Computed values

With HISS, we obtain for a gallium atom occupying a phosphorus lattice site (Ga_P) in indium monophosphide (net spin 0 μB at charge +4 and 1 μB at charge +3, in a metastable form at charge +3) (remark: it has rearranged away from the named sites; one charge is never the lowest (negative U); such values missed their lab check) a 0 K emission peak width (FWHM) for capture of a CBM electron by the +4 charge state of 0.10 eV. With r2SCAN+rVV10, we obtain for a 5-layer stack of WS2 in AbA BcB CbC AcA CaC stacking (sites lettered from the bottom, anions in capitals) (remark: not checked against measurements) an average electrostatic potential at the atoms of layer 2 relative to those of layer 1 (layers numbered from the bottom) of -47.1 mV, an interlayer electron transfer from layer 1 up to layer 2 of 1.66 ×10¹² cm⁻², an average electrostatic potential at the atoms of layer 3 relative to those of layer 2 (layers numbered from the bottom) of 0.3 mV, an interlayer electron transfer from layer 2 up to layer 3 of 0.00 ×10¹² cm⁻², an average electrostatic potential at the atoms of layer 4 relative to those of layer 3 (layers numbered from the bottom) of 54.9 mV and an interlayer electron transfer from layer 3 up to layer 4 of -1.69 ×10¹² cm⁻². With CCSD(T)//ωB97X-D3(BJ), we obtain for the gas-phase dissociative electron attachment e⁻ + ZnMeF → ZnF⁻ + CH3 (remark: not checked against measurements) a thermochemical threshold Eth(0 K) of 1.40 eV. With ωB97M-V/SMD//B3LYP-D4, we obtain for the 2nd intermediate of In-Sb scission in InSb wet etching (etchant H3PO4, water solvent, cluster model In(OH)2(H2O)-SbH2) (3 further explicit waters, etchant at 1 mol/L, a path on which the metal first binds the new group; at this point: with the bond whole and a new group other than water on the metal) a Wiberg index of the scissile In–Sb bond to the leaving group of 0.53, an intrinsic atomic orbital (IAO) charge on the In center of 1.42 e and a q_IAO(leaving Sb) of 0.56 e. Calculations on the dissociation of gaseous MoCl2(CO)2 into MoCl2(CO) and CO with CCSD(T)//ωB97X-D3(BJ) (remark: not checked against measurements; a ground state's spin is unsure) yield a BDE(0 K) of 1.70 eV. With r2SCAN+rVV10, we obtain for a short-circuited Rh(111)/HfO2(111)/Rh(111) capacitor with the film in the ferroelectric Pca2_1 phase (6 cation planes thick, fcc Rh strained to fit the film, abrupt single-domain model, polarization counted from cubic fluorite) (remark: not checked against measurements) an Ez in the film (+z along the out-of-plane polarization) of 0.7 MV/cm. With PBEsol ΔSCF on r2SCAN+rVV10 geometries, we obtain for a C atom (in C6H15InN; bonded to 3 H and In) of reacted (3-dimethylaminopropyl)dimethylindium (split into C6H15InN (on Cu) and CH3 (on Cu)) on bare Cu(111) (coverage 1.14 per nm²) (remark: its lab check passed, but had no case like this; other products may be lower) a C 1s core-level binding energy (CLBE, Fermi-level reference, aligned to one measured peak) of 283.46 eV. Calculations on SnO2:Ti (P42/mnm, 6.25% of the Sn sublattice, [Ti] = 1.7×10²¹ cm⁻³) (periodic array of neutral dopants, at the undoped r2SCAN lattice, no spin-orbit coupling) with TASK on r2SCAN geometries (remark: the same calculation in HSE06 missed its lab check) yield a computed doping-induced band gap change between the host-like band edges of 0.166 eV. With rev-vdW-DF2, we obtain for the reaction Sc(cyclo[CCHCHCHCH])* → Sc* + cyclo[CCHCHCHCH]* on Al/Sc-terminated Al3Sc(111) precovered with 13.8 Al per nm² (1.16 nm² cell) (remark: this method missed its lab check on clean surfaces' barriers; DFT didn't follow the whole path) an Ea of the reverse step, with the products adsorbed apart as the reference of 0.41 eV and a ΔETS relative to the clean surface (gas-phase reference for both) of 0.75 eV. With r2SCAN ΔSCF on r2SCAN+rVV10 geometries, we obtain for an O atom (in C4H11O2Si; bonded to H and Si; accepting an H bond from O, donating an H bond to O) of the adsorbed product of the step O-Si(nPr)(OMe)2* + H2O → O-Si(nPr)(OH)(OMe)* + MeOH (earlier: Si(nPr)(OMe)3 binds at O-H and loses OMe as MeOH) on amorphous SiO2 with 4.1 OH per nm² (coverage 0.69 per nm²) (remark: not checked against measurements; one small patch, and a learned potential made the glass; the surface is metastable, as it has a lower form; the product may have lower forms) an O 1s core-level shift with respect to O bound to 2 H atoms in gaseous H2O of -1.81 eV, an initial-state contribution to the O 1s core-level shift relative to O bonded to 2 H in gas-phase H2O of 0.49 eV and a final-state relaxation contribution to the O 1s chemical shift from oxygen bonded to 2 hydrogen atoms in the free H2O molecule of -2.30 eV. With ωB97M-V//r2SCAN+rVV10, we obtain for the reaction Y* + Hacac(g) → Y(acac)* + H* (on O) at a top Y atom (originally bonded to 5 O) on adsorbate-free Y2O3(111) (bixbyite) (1.94 nm² cell) (remark: not checked against measurements; a state may be metastable) a ligand uptake energy (negative = exothermic) of -3.45 eV. Calculations on gaseous MoOCl(NH2)⁺ (doublet, cation of: amidochlorooxomolybdenum) with ωB97X-D3(BJ) yield a Mo partial atomic charge (Hirshfeld) of 1.04 e, an O partial atomic charge (Hirshfeld) of -0.19 e, a Cl partial atomic charge (Hirshfeld) of -0.01 e, a net charge on the amido ligand from Hirshfeld population analysis of 0.16 e, a Hirshfeld spin population on the Mo atom of 0.97 and a Hirshfeld spin population on the O atom of -0.01. With scalar-relativistic CCSD(T), we obtain for an isolated pair of neutral F and Ti atoms (lowest electronic state found, relative to the separate atoms) (remark: not checked against measurements) a pair potential V(r) at r = 0.4 Å of 882.8 eV, a pair potential V(r) at r = 0.45 Å of 647.1 eV, a pair potential V(r) at r = 0.5 Å of 471.2 eV, a pair potential V(r) at r = 0.6 Å of 248.9 eV, a pair potential V(r) at r = 0.7 Å of 136.9 eV and a pair potential V(r) at r = 0.8 Å of 78.90 eV. Calculations on the band of the O-H stretch of hydrogen-bonded OH bonded to two Al (the 2nd highest in wavenumber of 4 such; 3 modes per cell) at the reacting site before the step O-H* + O-MoF5* → (O)2MoF4* + HF (earlier: MoF6 binds at O-H and loses F as HF) on OH-terminated α-Al2O3(0001) with 15.3 bridging OH nm⁻² (1.4 nm² cell) with r2SCAN+rVV10 yield an average length of the bonds undergoing the stretching vibration of 0.962 Å, a longitudinal Cartesian force constant between the bonded atoms of 48.6 eV/Å² and a length of the H···F hydrogen bond of 1.92 Å. With r2SCAN, we obtain for an O atom (bonded to 2 In and 2 Ga; 2.83 Å from the defect) at an O vacancy holding two H (charge +2; as one H on metal and a hydroxyl; the missing O was bonded to 3 In and 1 Ga; nearest metals Ga at 1.9 Å, In at 2.3 Å, In at 2.4 Å, In at 2.6 Å and In at 3.5 Å) in low-density amorphous InGaZnO4 (5.53 g/cm³) (remark: such values missed their lab check; a learned potential made the glass; includes a lasting rearrangement of the glass) a ¹⁷O quadrupole coupling C_Q (eQV_zz/h) of 3.85 MHz and a quadrupolar asymmetry parameter ηQ of 0.65. Calculations on the Si adatom on Si-terminated MnP-type RhSi(001) (ideal cut, lowest-energy termination) with PBEsol (remark: not checked against measurements; its lowest form is Si vacancy plus 2 × Si adatom; a lower form of the defect may exist; this ideal face wouldn't be stable in equilibrium) yield an effective formation energy for the stoichiometric composition of the bulk at 300 °C, relative to that bulk of -0.20 eV.